Y2CdP2Br2 (R3m, No. 160), +1.5% biaxial strain parallel to (0001), zero out-of-plane strain by HSE → calculated smallest direct gap 1.278 eV
t-Te, -2% [11-20] uniaxial strain by PBE+D3 → energy relative to the unstrained cell 1.357 meV/atom, uniaxial stress, positive in tension -0.662 GPa